{"formula": "thermal ALD of Rh on Rh(111) from RhF6, then H2O", "case": "doses: 10 Pa for 2 s then 100 Pa for 10 s, with 5 s purges", "xc": "a mean-field microkinetic model on RPBE//rev-vdW-DF2 (worse than guessing on published processes)", "remark": "this model missed its lab check; no growth of Rh, with solid RhO2 favoured; that may be false, as this functional puts deposition too far uphill", "net Rh growth per cycle (100 °C) [atoms/nm²]": 0.00, "net Rh growth per cycle (200 °C) [atoms/nm²]": 0.00}